Task: estimate the HSE result for GaSiSb [P-3m1] (keeping the GaGeSb lattice).
Answer: lowest optical phonon at the zone centre (negative if imaginary) 47.55 cm⁻¹

Q: What does HSE06+D3(BJ) give for SiCl3Br [Pmn21]?
A: The lowest optical phonon at the zone centre (negative if imaginary) is 30.81 cm⁻¹.

Task: estimate the r²SCAN result for NiAs-type ScTe (under biaxial strain of -2% in the (11-20) plane).
Answer: lowest optical phonon at the zone centre (negative if imaginary) 123.0 cm⁻¹

Q: What does MACE-MPA-0 (machine-learned potential) give for In3O4I [P4/mmm]?
A: The lowest optical phonon at the zone centre (negative if imaginary) is -85.27 cm⁻¹.

Task: estimate the r²SCAN+D3(BJ) result for CuHSe [P-1].
Answer: lowest optical phonon at the zone centre (negative if imaginary) 87.81 cm⁻¹

Q: What does GGA-PBEsol give for YFe2Ga2C [P4/mmm] (-3% biaxial strain in the (001) plane)?
A: The lowest optical phonon at the zone centre (negative if imaginary) is 127.5 cm⁻¹.

Q: What does HSE give for RbCsGeCl4 [I4mm] (uniaxial [110] strain of -1%)?
A: The lowest optical phonon at the zone centre (negative if imaginary) is -122.1 cm⁻¹.

Task: estimate the GGA-PBEsol result for BaSb2Al2O7 [R32].
Answer: lowest optical phonon at the zone centre (negative if imaginary) 43.74 cm⁻¹, mean electronic relative permittivity 3.525, long-wavelength refractive index (mean over directions) 1.877 and birefringence (extraordinary less ordinary index) -0.121

Q: What does rVV10 give for Ge3S3SeTe2 [P31m]?
A: The lowest optical phonon at the zone centre (negative if imaginary) is -63.83 cm⁻¹.

Q: What does GGA-PBEsol give for TiSiO4 [F-43m] (under biaxial strain of +1.5% in the (001) plane)?
A: The lowest optical phonon at the zone centre (negative if imaginary) is 49.58 cm⁻¹.

Q: What does EAM (force field) give for B11 TiAg [P4/nmm] (+0.8% uniaxial strain along [110])?
A: The lowest optical phonon at the zone centre (negative if imaginary) is 82.52 cm⁻¹.

Task: estimate the HSE result for WRuCu2 [I-4m2].
Answer: lowest optical phonon at the zone centre (negative if imaginary) 141.3 cm⁻¹